DFT results

Compound  Space group  System  Functional  Remark  Result
Pb3 Si11  I-4m2  -  PET-OMat-S (machine-learned potential)  metallic, and in good metals electrons carry most of the heat; the lattice part leaves out scattering by electrons, so may be too high  lowest optical phonon at the zone centre (negative if imaginary) 33.86 cm⁻¹; mean lattice thermal conductivity at 300 K 15.73 W/(m K); lattice thermal conductivity across the c axis at 300 K 21.08 W/(m K); mean lattice thermal conductivity at 300 K with a single isotope of each element 16.15 W/(m K)
Cl1 H1 S1 Zr1  R3m  uniaxially strained by -2.4% along [1-100]  PET-OMat-S+D3(BJ) (machine-learned potential)  -  lowest optical phonon at the zone centre (negative if imaginary) 184.4 cm⁻¹
Al2At3  I41/amd  -  r2SCAN meta-GGA  -  lowest optical phonon at the zone centre (negative if imaginary) -78.35 cm⁻¹
Cd1 Mg1 Te4 Zn2  P-42m  -  DFT (PBEsol)  -  lowest optical phonon at the zone centre (negative if imaginary) 41.65 cm⁻¹
2H-tungsten(IV) selenide  -  +2.25% [1-100]/[11-20] shear strain  GFN1-xTB (tight binding)  -  lowest optical phonon at the zone centre (negative if imaginary) 22.50 cm⁻¹
TlGaSSe  R3m  -  r²SCAN+D3(BJ)  -  lowest optical phonon at the zone centre (negative if imaginary) 19.45 cm⁻¹
iron trialuminide  P4_2/mnm  fixed FeIn3 cell  r2SCAN meta-GGA  -  lowest optical phonon at the zone centre (negative if imaginary) 87.55 cm⁻¹
SrHfP2O8  C2/m  -  DFT (PBEsol)  -  lowest optical phonon at the zone centre (negative if imaginary) -38.16 cm⁻¹; mean electronic relative permittivity 3.033; long-wavelength refractive index (mean over directions) 1.742
Hg3 Mg1 S4  P-43m  -  r2SCAN meta-GGA  -  lowest optical phonon at the zone centre (negative if imaginary) 19.51 cm⁻¹
HfRhBi  F-43m  on the lattice of HfRhSb  r2SCAN meta-GGA  -  lowest optical phonon at the zone centre (negative if imaginary) 149.8 cm⁻¹; birefringence (extraordinary less ordinary index) 0.000
B1 Li1 Se2  I-42d  under 1.5 GPa pressure  BLYP  -  lowest optical phonon at the zone centre (negative if imaginary) 94.51 cm⁻¹; mean electronic relative permittivity 6.000; long-wavelength refractive index (mean over directions) 2.449; birefringence (extraordinary less ordinary index) 0.044
gamma-titanium monoaluminide  -  +3.6% [001]/[110] shear strain  r2SCAN meta-GGA  -  lowest optical phonon at the zone centre (negative if imaginary) 269.0 cm⁻¹
Mo2 S1 Se2 Te3 W1  Cm  +3% biaxial strain parallel to (001)  r²SCAN+rVV10  -  lowest optical phonon at the zone centre (negative if imaginary) 76.50 cm⁻¹
gadolinium oxide fluoride  P4/nmm  -  r2SCAN meta-GGA  -  lowest optical phonon at the zone centre (negative if imaginary) 91.61 cm⁻¹
Cd1 Se4 Sn3  P4/mmm  -  HSE06 hybrid DFT  -  lowest optical phonon at the zone centre (negative if imaginary) -43.96 cm⁻¹
Ca1 I6 Rb1 Sb1  P312  under biaxial strain of +1.5% in the (0001) plane, other dimensions fixed  DFT (PBEsol)  -  lowest optical phonon at the zone centre (negative if imaginary) 14.04 cm⁻¹